Computed values

[DFT (PBEsol)] RuCo2IrRh2Al6 (Pmm2): formation enthalpy = -0.84 eV per atom
[HSE06 hybrid DFT] CoPtNiSi3 (Pmm2) (remark: doubtful: it includes the strain energy of another functional's geometry): formation enthalpy = -0.27 eV per atom
[DFT-LDA] BiSbS3 (C2/m) (remark: doubtful: it includes the strain energy of another functional's geometry): formation enthalpy = 0.04 eV per atom
[r2SCAN meta-GGA] In4Ga3N2As5 (R3m): formation enthalpy = -0.14 eV per atom
[PET-OMat-S (machine-learned potential)] Mg3Pt3Cu2 (Immm): formation enthalpy = -0.57 eV per atom
[HSE06 hybrid DFT] LuNiP2 (P4/nmm): formation enthalpy = -1.01 eV per atom
[HSE06 hybrid DFT] NiPtF6 (R-3): formation enthalpy = -1.86 eV per atom
[DFT-LDA] GeSn2Se2Te (Fmm2): formation enthalpy = -0.34 eV per atom